Computed values

Task: estimate the r2SCAN with HSE06 band edges result for a Zr substitutional on Al in Al₇BN₈ [Cm] (ordered-alloy cell, site 4b, N coordination number 4, mean interatomic distance to these N atoms 1.90 Å) (remark: less sure for a partly filled d or f shell; the host's gap may be too narrow; this method missed its lab check).
Answer: (+1/0) level relative to the valence band maximum 3.75 eV, (+1/0) level's depth below the conduction band minimum 1.33 eV, (0/-1) level relative to the valence band maximum 4.28 eV and (0/-1) level's depth below the conduction band minimum 0.81 eV

Task: estimate the rev-vdW-DF2 result for F on S's site beside a vacancy of S across the layer in free-standing monolayer 2H-MoS2 (remark: such values missed their lab check).
Answer: (+1/0) level relative to the valence band maximum 0.65 eV, (+1/0) level's depth below the conduction band minimum 1.08 eV, vacuum-referenced (+1/0) charge transition level -5.51 eV, (0/-1) level relative to the valence band maximum 1.71 eV, (0/-1) level's depth below the conduction band minimum 0.02 eV and vacuum-referenced (0/-1) charge transition level -4.45 eV

Q: What does DD-RSH-CAM give for W at an interstitial site in CuAu-ordered Ga₀.₅Al₀.₅As (ordered alloy) (remark: a lower state may be missing; spin-orbit coupling matters here, and is left out; less sure for a partly filled d or f shell; this method missed its lab check)?
A: The (+2/+1) level relative to the valence band maximum is 0.55 eV, the (+2/+1) level's depth below the conduction band minimum is 1.49 eV, the (+1/0) level relative to the valence band maximum is 1.01 eV and the (+1/0) level's depth below the conduction band minimum is 1.02 eV.

Task: estimate the HSE06 result for substitutional Cl in c-Si (total spin moment of 1 μB in the +2 charge state and 0 μB in the +1 charge state) (remark: the spin is unsure; may be a broken-symmetry spin state).
Answer: (+2/+1) level relative to the valence band maximum 0.17 eV and (+2/+1) level's depth below the conduction band minimum 0.97 eV

Q: What does PBEsol on r2SCAN geometries give for Ni_i in CDO (SiCOH), CH3/Si = 2/3 (averaged over cells with only the lowest-energy site of each counted) (remark: not checked against measurements; the glass is a bond-switching model; an electronic state is unsure)?
A: The (0/-1) level relative to the valence band maximum is 5.32 eV.

Task: estimate the r2SCAN+rVV10 with HSE06 band edges result for substitutional C in trigonal Te (remark: an unsure finite-size correction; a charge may not be stable; spin-orbit coupling matters here, and is left out; this method missed its lab check).
Answer: (0/-1) level relative to the valence band maximum 0.24 eV, (0/-1) level's depth below the conduction band minimum 0.37 eV, (-1/-2) level relative to the valence band maximum 0.36 eV and (-1/-2) level's depth below the conduction band minimum 0.25 eV

Q: What does DD-r2SCAN give for a Tc substitutional on Si in zinc-blende Si₀.₅Ge₀.₅ (alloy with ordered site occupancy, spin-only moment 2 μ_B at charge state +1, 1 μ_B at charge state 0)?
A: The (+1/0) level relative to the valence band maximum is 0.07 eV and the (+1/0) level's depth below the conduction band minimum is 1.03 eV.

Task: estimate the HISS result for W on Si's site in 4H-SiC [P63mc] (on the quasi-cubic site of Si, net spin 0 μB at charge +2 and 1 μB at charge +1) (remark: this method missed its lab check).
Answer: (+2/+1) level relative to the valence band maximum 1.16 eV and (+2/+1) level's depth below the conduction band minimum 2.52 eV

Task: estimate the HSE06 result for Co at an interstitial site in corundum (Al₂O₃) (lowest formation energy configuration for each q) (remark: not checked against measurements).
Answer: (+2/+1) level relative to the valence band maximum 3.57 eV, pressure dependence of the (+2/+1) level above EV, d(ET − EV)/dP -13 meV/GPa and linear pressure coefficient of E_CBM − ε(+2/+1) 64 meV/GPa

Task: estimate the DD-RSH-CAM + a hydrogenic model with r2SCAN's band mass result for B at an interstitial site in zinc-blende InSb [F-43m] (remark: an unsure finite-size correction; a lower state may be missing; spin-orbit coupling matters here, and is left out; this method missed its lab check).
Answer: (+1/0) level relative to the valence band maximum 0.44 eV and (+1/0) level's depth below the conduction band minimum 0.00 eV

Task: estimate the r2SCAN with HSE06 band edges result for a Ce substitutional on Si in α-quartz SiO₂ (remark: less sure for a partly filled d or f shell; a charge may not be stable; an unsure finite-size correction; the carriers may be the host's own; the host's gap may be too narrow; not checked against measurements).
Answer: (+2/+1) level relative to the valence band maximum 0.22 eV and (+2/+1) level's depth below the conduction band minimum 7.57 eV

Task: estimate the G₀W₀@r2SCAN + r2SCAN+rVV10 relaxation energies result for Zn at an interstitial site in 2H-WSe₂ [P6₃/mmc] (remark: a lower state may be missing; not converged with the cell's size; not checked against measurements).
Answer: (+2/+1) level relative to the valence band maximum 0.41 eV and (+1/0) level relative to the valence band maximum 0.78 eV